DFT results

formula, space group, functional, formation energy [eV per atom]
CaGd2ThAs4, R-3m, r2SCAN+rVV10, -1.6